First-principles data

When antipolar orthorhombic (Pbca) ZrO2 with Ti on 6.25% of the cation sites (clamped to the polar phase's (111) plane at +2% biaxial strain, in its own lowest orientation, one quasi-random Zr30Ti2O64 cell) is calculated with r2SCAN+rVV10 (remark: not checked against measurements), the energy above the polar Pca2_1 film is 11.6 meV per formula unit.
We ran DFT-PBEsol on antipolar orthorhombic (Pbca) Hf0.5Zr0.5O2 with Sc on 6.25% of the cation sites and compensating vacancies on 1.56% of the O sites (clamped to the polar phase's (001) plane at +1% biaxial strain, in its own lowest orientation, one quasi-random Hf15Zr15Sc2O63 cell) (remark: not checked against measurements) and found that its energy above the polar Pca2_1 film is -15.1 meV per formula unit.
When vacancy-compensated Mg-doped Pca2₁ HfO$_{2}$, Mg on 3.12% of cation sites and vacancies on 1.56% of O sites (ε$_{xx}$ = ε$_{yy}$ = +3% referred to the polar phase's (111) plane, this phase's own lowest-energy orientation, one SQS realization, Hf$_{31}$MgO$_{63}$) is calculated with r2SCAN+rVV10 (remark: not checked against measurements), the energy above the polar Pca2_1 film is 0.0 meV per formula unit.
We ran HSE06 on r2SCAN+rVV10 geometries on vacancy-compensated Gd-doped Pca2₁ Hf$_{0.5}$Zr$_{0.5}$O$_{2}$, Gd on 6.25% of cation sites and vacancies on 1.56% of O sites (ε$_{xx}$ = ε$_{yy}$ = +3% referred to the polar phase's (001) plane, this phase's own lowest-energy orientation, one SQS realization, Hf$_{15}$Zr$_{15}$Gd$_{2}$O$_{63}$) (remark: not checked against measurements) and found that its energy above the polar Pca2_1 film is -23.2 meV per formula unit.
We ran DFT-PBEsol on polar orthorhombic (Pca21) Hf0.5Zr0.5O2 with Ca on 3.12% of the cation sites and compensating vacancies on 1.56% of the O sites (clamped to the polar phase's (001) plane at -3% biaxial strain, in its own lowest orientation, one quasi-random Zr16Hf15CaO63 cell) (remark: not checked against measurements) and found that its energy above the polar Pca2_1 film is -59.3 meV per formula unit.
When tetragonal P42/nmc ZrO$_{2}$ with Sc substituting 6.25% of the cation sites and charge-compensating vacancies on 1.56% of the O sites (ε$_{xx}$ = ε$_{yy}$ = -3% referred to the polar phase's (001) plane, this phase's own lowest-energy orientation, one SQS realization, Zr$_{30}$Sc$_{2}$O$_{63}$) is calculated with DFT-PBEsol (remark: the same calculation in r2SCAN+rVV10 missed its lab check), the energy above the polar Pca2_1 film is -26.4 meV per formula unit.
We ran r2SCAN+rVV10 on tetragonal P42/nmc HfO$_{2}$ with Ca substituting 3.12% of the cation sites and charge-compensating vacancies on 1.56% of the O sites (ε$_{xx}$ = ε$_{yy}$ = -1% referred to the polar phase's (111) plane, this phase's own lowest-energy orientation, one SQS realization, Hf$_{31}$CaO$_{63}$) (remark: this method missed its lab check; the tetragonal cell is distorted, and is tetragonal only on average) and found that its energy above the polar Pca2_1 film is 46.0 meV per formula unit.
We ran DFT (LDA) on antipolar orthorhombic (Pbca) Hf0.5Zr0.5O2 with Ga on 6.25% of the cation sites and compensating vacancies on 1.56% of the O sites (clamped to the polar phase's (001) plane at +1% biaxial strain, in its own lowest orientation, one quasi-random Hf15Zr15Ga2O63 cell) (remark: not checked against measurements) and found that its energy above the polar Pca2_1 film is -7.4 meV per formula unit.
When monoclinic P21/c Hf$_{0.5}$Zr$_{0.5}$O$_{2}$ with 6.25% cation-site Al doping and 1.56% of O sites vacant for charge compensation (ε$_{xx}$ = ε$_{yy}$ = -1% referred to the polar phase's (111) plane, this phase's own lowest-energy orientation, one SQS realization, Hf$_{15}$Zr$_{15}$Al$_{2}$O$_{63}$) is calculated with DFT-r2SCAN (remark: not checked against measurements; the monoclinic phase is strongly distorted), the energy above the polar Pca2_1 film is -11.3 meV per formula unit.
We ran HSE06 on r2SCAN+rVV10 geometries on vacancy-compensated Al-doped Pca2₁ HfO$_{2}$, Al on 6.25% of cation sites and vacancies on 1.56% of O sites (ε$_{xx}$ = ε$_{yy}$ = +2% referred to the polar phase's (001) plane, this phase's own lowest-energy orientation, one SQS realization, Hf$_{30}$Al$_{2}$O$_{63}$) (remark: not checked against measurements) and found that its energy above the polar Pca2_1 film is -10.5 meV per formula unit.
We ran DFT-PBEsol on monoclinic P21/c Hf$_{0.5}$Zr$_{0.5}$O$_{2}$ with 3.12% cation-site Mg doping and 1.56% of O sites vacant for charge compensation (ε$_{xx}$ = ε$_{yy}$ = 0% referred to the polar phase's (111) plane, this phase's own lowest-energy orientation, one SQS realization, Zr$_{16}$Hf$_{15}$MgO$_{63}$) (remark: not checked against measurements; the monoclinic phase is strongly distorted) and found that its energy above the polar Pca2_1 film is 37.3 meV per formula unit.
We ran DFT (LDA) on centrosymmetric orthorhombic (Pbcn) HfO$_{2}$ with Ce dopants on 6.25% of the metal sites (ε$_{xx}$ = ε$_{yy}$ = -3% referred to the polar phase's (001) plane, this phase's own lowest-energy orientation, one SQS realization, Hf$_{30}$Ce$_{2}$O$_{64}$) (remark: not checked against measurements) and found that its energy above the polar Pca2_1 film is 55.4 meV per formula unit.